Mg2LaHgP3 in P63/mmc, +2.4% uniaxial strain parallel to [11-20] by CHGNet 0.3.0 (machine-learned potential) (remark: without LO-TO splitting) → highest zone-center phonon frequency 302 cm-1